HSE06 gives a near-interface hydrogen interstitial in SiO$_2$/4H-SiC(1$\bar{1}$00) (5.6 Å into the 4H-SiC from interface 2, bonded to 1 C at charge +1, bonded to 4 Si at charge -1) (remark: one site in one model; a metastable level; this method missed its lab check) a transition level above valence band of amorphous SiO2 (0/-1) of 3.64 eV and a transition level below conduction band of amorphous SiO2 (0/-1) of 3.83 eV.
HSE06 predicts that a vacant O site near the interface of orthorhombic-phase HfO$_2$(100) on amorphous SiO$_2$ (1.8 Å inside o-HfO$_2$ from interface #2, site with 3 Hf neighbours) (remark: one site in one model; not converged with the cell's size; this method missed its lab check) has a transition level above valence band of amorphous SiO2 (+1/0) of 4.45 eV, a transition level below conduction band of amorphous SiO2 (+1/0) of 3.02 eV, a transition level above valence band of orthorhombic HfO2 (0/-2) of 5.13 eV, a transition level below conduction band of orthorhombic HfO2 (0/-2) of 0.90 eV, a transition level above valence band of amorphous SiO2 (0/-2) of 5.54 eV and a transition level below conduction band of amorphous SiO2 (0/-2) of 1.93 eV.
HSE06 gives interstitial H near the interface of SiO2 on Si(001) (model 2) (1.4 Å into the Si from interface 1, bonded to 2 Si at charge +1, bonded to 1 Si at charge -1) (remark: one site in one model; includes a wider rearrangement of the stack; this method missed its lab check) a transition level above valence band of amorphous SiO2 (0/-1) of 4.67 eV and a transition level below conduction band of amorphous SiO2 (0/-1) of 2.80 eV.